Calculated properties

At the DFT-r2SCAN level, La2CoInGa (space group P4/mmm, No. 123) shows an electron occupation of the 4p subshell per gallium atom of 2.1 and an occupied Ga 4p band center relative to the Fermi level of -2.08 eV.
At the DFT-r2SCAN level, V4Ir5Al (space group P4/mmm, No. 123) shows an electron occupation of the 3d subshell per vanadium atom of 3.8, an occupied V 3d band center relative to the Fermi level of -2.30 eV, an electron occupation of the 5d subshell per iridium atom of 8.0, an occupied Ir 5d band center relative to the Fermi level of -3.58 eV, an electron occupation of the 3p subshell per aluminum atom of 2.3 and an occupied Al 3p band center relative to the Fermi level of -5.04 eV.